Simulation summary

HISS predicts that a Be_Ga-Mg_Ga pair in gallium(III) nitride (net spin 0 μB at charge 0 and 1 μB at charge -1) (remark: one charge is never the lowest (negative U); the spin is unsure; the carrier changes its orbital on the way; one vibration describes it poorly; from an extrapolated curve; such barriers missed their lab check, and real ones can be far lower) has a classical activation energy for electron capture at charge 0, from the CC diagram of 0.07 eV.